When a surface Ni atom (bonded to H and 3 Si, and to Si of the adsorbate; 0.2 Å above the adsorbate-free surface's top heavy atom) beside intact adsorbed SiH2 on bare NiSi(010), in the setting Pnma, whose b is the shortest axis (coverage 0.89 per nm²) is calculated with r2SCAN+rVV10 (remark: the thin slab distorts; the surface is metastable, as it has a lower form; at best metastable, as a reacted form is lower; a bond of the surface opens), the d(Ni–H) is 1.63 Å, the minimum bond distance r_min(Ni–Si) is 2.21 Å, the largest bonded Ni–Si distance is 2.33 Å and the interatomic distance of the Ni-Si bond (substrate to adsorbate) is 2.27 Å.